## C6H6N4O2 (P-1), +3% biaxial strain in the (001) plane
HSE06+D3 results
longest distance from N to its first shell of neighbours: 1.335 Å
strain normal to the (001) plane: -3.144 %